Task: estimate the r²SCAN result for Zn₂CdHgAs₈ [#21].
Answer: ρ 6.132 g/cm³, mean NN distance 2.504 Å, lattice parameter along the a axis 10.84 Å, unit-cell edge length b 11.42 Å, c 4.563 Å and mean nearest-neighbour (NN) distance of cadmium for a coordination number of 4 2.741 Å